DFT results

| Crystal | Symmetry | System | Theory | Net spin moment of the cell [μB] | Largest spin moment on one atom [μB] |
|---|---|---|---|---|---|
| SbI3 (antimony(III) iodide) | P-31m | neutral I vacancy defect, 24-atom host supercell | revPBE+D3(BJ) | 0.998 | 0.333 |
| LiS3SbSr | P21/c | Ni on the Li site, substitution level 1/4 | GGA-PBE | 1 | 0.776 |